DFT results

compound  symmetry  system  method  remark  result
ordered MoSe0.75S1.25  Cm, No. 8  -  r²SCAN+D3(BJ)  doubtful  CBM effective mass 0.67 m₀
Ga2ScAlO6  R-3, No. 148  -  GGA-PBEsol  -  density 4.971 g/cc; ⟨d_NN⟩ 1.923 angstrom; cell length a 5.112 angstrom; c lattice constant 13.61 angstrom; ⟨d_NN⟩ (Ga site, 6-fold coordination) 2.045 angstrom
KNaH2Te2  Pm, No. 6  -  GGA-PBE  -  average volume per atom 29 Å^3/atom
Ti7NiSi8  Pm, No. 6  -2.4% (001) biaxial strain  r2SCAN meta-GGA  -  maximum first-shell Ti–neighbour separation r_max 2.932 angstrom; perpendicular strain ε_⊥ along the (001) normal 2.019 %
Sr2BiTaO6  Amm2, No. 38  -  GGA-PBEsol  doubtful  c lattice constant 6.619 angstrom
aluminium phosphide  R-3m, No. 166  -  PBE+D3(BJ)  -  C33 181.8 GPa; C44 34.35 GPa
Li2TiTa  Pmm2, No. 25  with the lattice vectors of Li2ScTa  GGA-PBEsol  -  calculated band gap E_g 0.0 eV
ordered Sn0.5Ge0.5O2  Cmmm, No. 65  -  DFT-LDA  -  average volume per atom 10 Å^3/atom